DFT results

monoclinic V5Cu (space group P2/m, No. 10) by PET-MAD-S 1.6 (machine-learned potential) → mean atomic volume 12.9 A^3/atom